{"compound": "orthorhombic Mg₄Te₃S", "space_group": "Pmn2₁", "method": "r²SCAN+rVV10 and r²SCAN", "remark": "signs depend on the cell's orientation", "d15 [pC/N]": 10.1, "d24 [pC/N]": 10.6, "d31 [pC/N]": 4.2, "d32 [pC/N]": 4.5, "d33 [pC/N]": -9.1}
{"compound": "triclinic CaCo₃(CO₃)₄", "space_group": "P1", "method": "r²SCAN+U and HSE06", "remark": "signs depend on the cell's orientation", "d11 [pC/N]": -0.6, "d12 [pC/N]": -2.0, "d13 [pC/N]": 2.2, "d14 [pC/N]": -2.3, "d15 [pC/N]": 8.6, "d16 [pC/N]": -9.0}
{"compound": "monoclinic AgMg₃(CO₃)₄", "space_group": "C2", "method": "r²SCAN and HSE06", "remark": "signs depend on the cell's orientation", "d14 [pC/N]": 0.2, "d16 [pC/N]": 1.1, "d21 [pC/N]": 0.5, "d22 [pC/N]": 0.3, "d23 [pC/N]": 1.0, "d25 [pC/N]": -0.3}
{"compound": "CaLaAsSe", "space_group": "R3m", "method": "r²SCAN+rVV10 and r²SCAN", "remark": "signs depend on the cell's orientation", "d15 [pC/N]": -1.9, "d22 [pC/N]": 0.8, "d31 [pC/N]": 0.3, "d33 [pC/N]": -0.1}